SCAN predicts that CuAu-I-type Ga2AsSb has a volume of 26 Å³ per atom.